Simulation summary

Compound; Symmetry; Case; Method; Remark; Substitution energy E_sub [eV]
cupric oxide (CuO); P42/mmc, No. 131; P_{O} center, 1 in every 16 substituted; PBEsol; -; 2.1
ordered Si2.5Ge1.5C; Cm, No. 8; Sn_{Ge} center (site 2 of 3), 1 in every 9 substituted; r2SCAN; -; 1.4
Ga3AsSb2; P3m1, No. 156; Sn_{Ga} center (next to 4 Sb), 1 in every 12 substituted; SevenNet-l3i5 (machine-learned potential); -; 0.6
ordered Cd0.75Zn0.25S; P3m1, No. 156; Sb_{Zn} center, -2.4% biaxial strain in the (0001) plane (indexed on the ordered cell), 1 in 4; LDA; -; 3.0
RuIrO4; Cmmm, No. 65; Sb_{Ir} center, 1 in every 4 substituted; PET-MAD-S 1.6 (machine-learned potential); -; -1.2
β-bismuth monoiodide; -; S_{I} center (site 2 of 2), 1 in every 12 substituted; r2SCAN+D3(BJ); doubtful; 0.9
CoAl6; I4/mmm, No. 139; Mn_{Co} center, 1 in every 5 substituted; LDA; doubtful: it includes the strain energy of another functional's geometry; 1.0
Ti2CoNiSi8; Cmmm, No. 65; Zr_{Ti} center, 1 in every 4 substituted; PET-OMat-S (machine-learned potential); -; 0.0
TiHfCN; R3m, No. 160; Mo_{Hf} center, 1 in every 7 substituted; PET-MAD-S 1.6 (machine-learned potential); -; 2.4
CuAu-ordered GaSb0.5As0.5; -; S_{Sb} center, 1 in every 8 substituted; WC; doubtful; -0.4
Li2Mg; Cmcm, No. 63; Pb_{Mg} center, 1 in every 12 substituted; r2SCAN; -; -1.4
Au3Cu5Sn8; P2/m; In substituting for Sn (site 3 of 4), 1 in 16; r2SCAN; -; -0.3